Calculated properties

Q: What does r2SCAN ΔSCF give for a Zn atom (neighbours O at 1.93, 1.94 and 1.97 Å; H at 1.69 Å; nearest metal Zn at 2.79 Å; 1.69 Å from the defect) at an O vacancy holding one H (charge +1; as H on metal; the missing O was bonded to 1 In, 1 Ga and 1 Zn; nearest metals In at 1.7 Å, Ga at 2.1 Å, Zn at 2.2 Å, Zn at 2.8 Å and Ga at 3.0 Å) in a-InGaZnO4 obtained at a quenching rate of 3 K ps⁻¹ (remark: not checked against measurements; a learned potential made the glass; without the cell's charged background, about 0.2 eV higher per unit of positive charge)?
A: The core-level Zn 2p binding-energy shift (relative to its element's mean in the defect-free film) is 0.15 eV.